Within optB86b-vdW, monoclinic Ca₂O₂BrCl₂ (C2/m) (remark: doubtful: it includes the strain energy of another functional's geometry) is found to have a ΔH_mix relative to Ca₂O₂Cl₃ (C2/m) and Ca₂O₂Br₃ (C2/m) of -25.43 meV atom⁻¹.